Computed values

| compound | symmetry | functional | result |
|---|---|---|---|
| GaZnAu2 | C2/c | DFT-r2SCAN | Ga 4p orbital occupancy per atom 2.4; occupied Ga 4p band centre relative to EF -4.03 eV |
| Dy5Ru19P12 | P-62m | DFT-r2SCAN | Dy 5d orbital occupancy per atom 2.2; occupied Dy 5d band centre relative to EF -2.88 eV; Ru 4d orbital occupancy per atom 7.4; occupied Ru 4d band centre relative to EF -2.65 eV; P 3p orbital occupancy per atom 3.3; occupied P 3p band centre relative to EF -5.12 eV |
| InMnCuTe3 | Cm | r2SCAN+rVV10 | Cu 3d orbital occupancy per atom 9.8; occupied Cu 3d band centre relative to the VBM -1.97 eV; Mn 3d orbital occupancy per atom 5.4; occupied Mn 3d band centre relative to the VBM -3.42 eV; In 5s orbital occupancy per atom 1.2; occupied In 5s band centre relative to the VBM -6.37 eV |
| Tl3LiF6 | Fm-3m | DFT-r2SCAN | Tl 6s orbital occupancy per atom 1.4; occupied Tl 6s band centre relative to the VBM -2.22 eV; Tl 6p orbital occupancy per atom 0.5; occupied Tl 6p band centre relative to the VBM -3.18 eV; F 2p orbital occupancy per atom 5.6; occupied F 2p band centre relative to the VBM -2.36 eV |
| WNdO4Cl | C2/m | DFT-r2SCAN | Cl 3p orbital occupancy per atom 5.5; occupied Cl 3p band centre relative to the VBM -0.87 eV |
| BiBa | C2/m | r2SCAN+rVV10 | Ba 5p orbital occupancy per atom 6.0; occupied Ba 5p band centre relative to EF -14.11 eV; Bi 6s orbital occupancy per atom 1.8; occupied Bi 6s band centre relative to EF -10.41 eV; Bi 6p orbital occupancy per atom 4.4; occupied Bi 6p band centre relative to EF -1.86 eV |
| AlPt2ScSr | I-4m2 | DFT-r2SCAN | Sc 3d orbital occupancy per atom 1.8; occupied Sc 3d band centre relative to EF -2.80 eV; Pt 5d orbital occupancy per atom 9.1; occupied Pt 5d band centre relative to EF -3.73 eV; Al 3p orbital occupancy per atom 2.4; occupied Al 3p band centre relative to EF -3.17 eV |
| ReCO4N3H6 | P-1 | r2SCAN+rVV10 | N 2p orbital occupancy per atom 4.2; occupied N 2p band centre relative to the VBM -4.77 eV; H 1s orbital occupancy per atom 0.5; occupied H 1s band centre relative to the VBM -7.19 eV |
| CoV2Ti8 | C2/m | DFT-r2SCAN | Ti 3d orbital occupancy per atom 3.0; occupied Ti 3d band centre relative to EF -1.40 eV; V 3d orbital occupancy per atom 3.9; occupied V 3d band centre relative to EF -1.38 eV; Co 3d orbital occupancy per atom 7.8; occupied Co 3d band centre relative to EF -2.34 eV |
| Ca2Co | I4/mmm | DFT-r2SCAN | Co 3d orbital occupancy per atom 8.0; occupied Co 3d band centre relative to EF -1.33 eV |
| Cu3Pt2Y | Imm2 | DFT-r2SCAN | Y 4d orbital occupancy per atom 2.2; occupied Y 4d band centre relative to EF -3.20 eV; Pt 5d orbital occupancy per atom 9.1; occupied Pt 5d band centre relative to EF -3.48 eV; Cu 3d orbital occupancy per atom 9.8; occupied Cu 3d band centre relative to EF -2.81 eV |
| C18H15Cl3CoN2 | P-1 | r2SCAN+rVV10 | N 2p orbital occupancy per atom 3.3; occupied N 2p band centre relative to the VBM -6.38 eV; H 1s orbital occupancy per atom 0.6; occupied H 1s band centre relative to the VBM -6.59 eV; Co 3d orbital occupancy per atom 7.3; occupied Co 3d band centre relative to the VBM -2.04 eV |
| PdNi3Ti2HfAs4 | Pm | DFT-r2SCAN | Pd 4d orbital occupancy per atom 9.1; occupied Pd 4d band centre relative to EF -4.17 eV; As 4s orbital occupancy per atom 1.6; occupied As 4s band centre relative to EF -12.25 eV; As 4p orbital occupancy per atom 3.8; occupied As 4p band centre relative to EF -4.45 eV |
| In2Ir2B | Immm | DFT-r2SCAN | Ir 5d orbital occupancy per atom 8.0; occupied Ir 5d band centre relative to EF -3.52 eV; In 5s orbital occupancy per atom 1.1; occupied In 5s band centre relative to EF -6.45 eV; In 5p orbital occupancy per atom 2.0; occupied In 5p band centre relative to EF -4.42 eV |
| U2Ir2In | P4/mbm | DFT-r2SCAN | In 5s orbital occupancy per atom 1.1; occupied In 5s band centre relative to EF -5.83 eV; In 5p orbital occupancy per atom 1.9; occupied In 5p band centre relative to EF -2.67 eV |
| Ac3YRb4O8 | R-3m | DFT-r2SCAN | Rb 4p orbital occupancy per atom 5.9; occupied Rb 4p band centre relative to the VBM -10.42 eV; Y 4d orbital occupancy per atom 1.2; occupied Y 4d band centre relative to the VBM -1.56 eV; Ac 6d orbital occupancy per atom 1.2; occupied Ac 6d band centre relative to the VBM -1.69 eV |
| MgSc2La5 | I4mm | DFT-r2SCAN | La 5d orbital occupancy per atom 2.6; occupied La 5d band centre relative to EF -0.99 eV; La 4f orbital occupancy per atom 0.1; occupied La 4f band centre relative to EF -0.60 eV; Sc 3d orbital occupancy per atom 1.5; occupied Sc 3d band centre relative to EF -0.70 eV |
| RbK2VO4 | I-42m | DFT-r2SCAN | O 2p orbital occupancy per atom 5.0; occupied O 2p band centre relative to the VBM -1.33 eV |
| C16H12CdN6O4 | C2/c | r2SCAN+rVV10 | Cd 4d orbital occupancy per atom 10; occupied Cd 4d band centre relative to the VBM -6.95 eV; C 2p orbital occupancy per atom 2.5; occupied C 2p band centre relative to the VBM -5.75 eV; O 2p orbital occupancy per atom 4.8; occupied O 2p band centre relative to the VBM -3.61 eV |
| AuCu4U | F-43m | DFT-r2SCAN | U 6d orbital occupancy per atom 3.4; occupied U 6d band centre relative to EF -3.24 eV; U 5f orbital occupancy per atom 3.0; occupied U 5f band centre relative to EF -0.55 eV; Cu 3d orbital occupancy per atom 9.7; occupied Cu 3d band centre relative to EF -3.18 eV |
| PdY2La | Pnma | DFT-r2SCAN | Pd 4d orbital occupancy per atom 9.2; occupied Pd 4d band centre relative to EF -3.69 eV |
| C10H4Cl4O2 | I4_1/a | r2SCAN+rVV10 | C 2p orbital occupancy per atom 2.6; occupied C 2p band centre relative to the VBM -4.30 eV; H 1s orbital occupancy per atom 0.5; occupied H 1s band centre relative to the VBM -7.47 eV; O 2p orbital occupancy per atom 4.7; occupied O 2p band centre relative to the VBM -3.96 eV |
| Rb3IBrF | C2/m | r2SCAN+rVV10 | F 2p orbital occupancy per atom 5.9; occupied F 2p band centre relative to the VBM -1.00 eV |
| Rh6LaAs4 | P-6m2 | DFT-r2SCAN | As 4s orbital occupancy per atom 1.5; occupied As 4s band centre relative to EF -12.44 eV; As 4p orbital occupancy per atom 3.3; occupied As 4p band centre relative to EF -5.05 eV |
| Zn3Ti2Sc3 | Immm | DFT-r2SCAN | Sc 3d orbital occupancy per atom 2.1; occupied Sc 3d band centre relative to EF -1.50 eV; Ti 3d orbital occupancy per atom 3.0; occupied Ti 3d band centre relative to EF -1.14 eV; Zn 3d orbital occupancy per atom 9.9; occupied Zn 3d band centre relative to EF -7.28 eV |
| triclinic perovskite bismuth nickel oxide | - | r2SCAN+U | Bi 6s orbital occupancy per atom 1.5; occupied Bi 6s band centre relative to the VBM -8.92 eV; Bi 6p orbital occupancy per atom 1.2; occupied Bi 6p band centre relative to the VBM -4.41 eV; Ni 3d orbital occupancy per atom 8.2; occupied Ni 3d band centre relative to the VBM -2.97 eV |
| Al5Pd3Sr2 | Ibam | DFT-r2SCAN | Pd 4d orbital occupancy per atom 9.4; occupied Pd 4d band centre relative to EF -3.57 eV; Al 3p orbital occupancy per atom 2.3; occupied Al 3p band centre relative to EF -2.62 eV |
| YNi2Cu4 | I4/mmm | DFT-r2SCAN | Y 4d orbital occupancy per atom 2.5; occupied Y 4d band centre relative to EF -3.12 eV; Ni 3d orbital occupancy per atom 8.9; occupied Ni 3d band centre relative to EF -1.59 eV; Cu 3d orbital occupancy per atom 9.7; occupied Cu 3d band centre relative to EF -3.30 eV |
| MgH6S4O16 | P2_1/c | r2SCAN+rVV10 | H 1s orbital occupancy per atom 0.4; occupied H 1s band centre relative to the VBM -8.29 eV; S 3p orbital occupancy per atom 1.3; occupied S 3p band centre relative to the VBM -6.27 eV; O 2p orbital occupancy per atom 4.9; occupied O 2p band centre relative to the VBM -2.90 eV |
| RhCr3Te8 | R-3m | r2SCAN+rVV10 | Cr 3d orbital occupancy per atom 5.0; occupied Cr 3d band centre relative to EF -1.83 eV; Rh 4d orbital occupancy per atom 8.3; occupied Rh 4d band centre relative to EF -2.57 eV; Te 5s orbital occupancy per atom 1.8; occupied Te 5s band centre relative to EF -10.97 eV |
| Al2Cu2Pd2HfMg | P-4m2 | DFT-r2SCAN | Hf 5d orbital occupancy per atom 3.1; occupied Hf 5d band centre relative to EF -2.99 eV; Pd 4d orbital occupancy per atom 9.3; occupied Pd 4d band centre relative to EF -3.96 eV; Cu 3d orbital occupancy per atom 9.7; occupied Cu 3d band centre relative to EF -3.48 eV |
| CrGaF5 | C2/c | r2SCAN+U | Ga 4s orbital occupancy per atom 0.4; occupied Ga 4s band centre relative to the VBM -9.65 eV; Ga 4p orbital occupancy per atom 0.5; occupied Ga 4p band centre relative to the VBM -7.36 eV; Cr 3d orbital occupancy per atom 4.3; occupied Cr 3d band centre relative to the VBM -1.32 eV |